DFT results

At the PBEsol level, MgO$_2$Zn (P3m1) shows a cell volume per atom of 11.9 Å^3/atom.

According to r2SCAN, cubic perovskite potassium trifluoromanganate (FM spin arrangement) has a highest spin moment of any atom of 4.623 μ_B. Experimentally, KMnF3 (perovskite, Pm-3m) has an ordered moment of 5 μB (for Mn).

At the HSE06 level, As$_2$In$_4$PSb (Cm) (remark: doubtful: the step to a band edge, which was taken from another method's bands, may not hold here) shows a calculated electronic band gap of 0.00 eV.

According to LDA, NiAs-type titanium monosulphide (+0.8% [0001] uniaxial strain) has a N(E) within ~0.2 eV of E$_F$ of 0.541 states/eV per atom.

According to SevenNet-l3i5 (machine-learned potential), Ag$_5$As (R32) has a softest optical mode frequency at q = 0 (negative if unstable) of 34.74 cm⁻¹.

According to PBEsol, WN (P63mc) has a second-order elastic constant C$_{33}$ of 706.5 GPa, a second-order elastic constant C$_{44}$ of 59.50 GPa, a VRH Poisson's ratio of 0.390, a longitudinal sound velocity v$_l$ (polycrystalline) of 5.479 km/s, a shear sound speed (polycrystalline) of 2.329 km/s and a Debye characteristic temperature from elastic data of 346.3 K.

At the r2SCAN level, AuCuNi$_4$Sn$_2$ (Amm2) shows a N(E) within ~0.2 eV of E$_F$ of 0.564 states/eV per atom.

At the PBE level, NbP$_2$Ta (Imm2) (remark: doubtful: the k-mesh, or the interpolation on it, may be too coarse; without LO-TO splitting) shows a top zone-centre optical mode of 393 cm⁻¹.